We ran LDA on the (100) PbFCl-type zirconium oxide sulfide surface (7.2 Å film) (remark: doubtful: it includes the strain energy of another functional's geometry) and found that its surface formation energy is 1.54 J m⁻².

When the (010) orthorhombic WMoSi4 surface (Cmmm) (3.9 Å film) is calculated with PET-MAD-S 1.6 (machine-learned potential), the surface formation energy is 2.07 J m⁻².

We ran PBE on monoclinic In3Al2P3As2 (Cm) and found that its density is 4.234 g/cc, its mean NN distance is 2.462 angstrom, its a-axis lattice constant is 13.73 angstrom, its cell length b is 4.141 angstrom, its c-axis length is 10.17 angstrom and its β (conventional cell) is 119.6 degrees.

When the (110) surface of RuNiAl2 (P4/mmm) (8.4 Å film) is calculated with PBE, the DOS within ~0.2 eV of EF is 0.544 states/eV per atom.

When orthorhombic Fe2Co2PtNi (Amm2) is calculated with PBEsol, the mean atomic volume is 11.6 Å³ per atom.

We ran PET-OMat-S (machine-learned potential) on the (110) orthorhombic PtSn4 surface (Ccce) (8.4 Å film) and found that its surface formation energy is 0.50 J m⁻².

When aluminum at the tantalum position in rhombohedral W2CTa (R-3m) (1 in 7) is calculated with SevenNet-l3i5 (machine-learned potential), the ΔE_sub is 0.08 eV.

We ran PBEsol on gallium at the carbon position in orthorhombic LiC (Immm) (under -1.5% of biaxial strain in the (100) plane, 1 in 16) (remark: doubtful: the moment doesn't fit the electron count, so bands are partly filled on this k-mesh) and found that its net magnetic moment of the simulation cell (spin only) is 0.778 Bohr magnetons and its max. atomic spin moment ms is 0.072 Bohr magnetons.

When a sheet of β-GaSe (P63/mmc) (1 layer) is calculated with PBE+D3(BJ), the CBM depth below vacuum is 3.80 eV. In the lab, GaSe (phase not stated) shows an electron affinity of 3.35 eV.

We ran LDA on the (100) tetragonal zirconium oxide surface (10.8 Å film) and found that its valence band maximum below the vacuum level is 6.25 eV.

When the (11-20) layered alpha-lithium metaaluminate surface (4.2 Å film) is calculated with HSE06@PBE, the CBM depth below vacuum is 2.44 eV.

When cadmium at the aluminum position in rhombohedral InGa2AlO6 (R3) (1 in 4) is calculated with PBEsol+D3 (remark: doubtful: it includes the strain energy of another functional's geometry), the ΔE_sub is 6.89 eV.